First-principles data

With r²SCAN, we obtain for oxygen vacancy with incorporated hydrogen near the interface between amorphous Al2O3 and the amorphous In3GaZn2O8 beneath it (0.4 Å deep in a-Al2O3, measured from interface 1) (remark: one site in one model; a lower structure may be missing; the passivant doesn't stay bonded at the defect; includes a wider rearrangement of the stack; its depth differs with its charge; not checked against measurements) a passivation reaction energy referenced to H2 molecules, with the Fermi level at mid-gap of amorphous In3GaZn2O8 (negative = exothermic) of -1.26 eV.